Simulation summary

clean p(2×2)-reconstructed Si(100) surface with asymmetric dimers, band of the Si-Si stretch of Si bonded to three C and Si (mixed with the motion of the slab's own bonds; one mode per cell) at the reacting site after the step SiMe3(NMe2) → SiMe3* + NMe2*, lateral cell size 1.2 nm² | r2SCAN+rVV10 (remark: the product may have lower forms) | bond length averaged over the stretching bonds 2.357 Å | k∥ (Cartesian, interatomic, along the bond) 8.1 eV/Å² | relative weight of the specified vibration in the band 46 %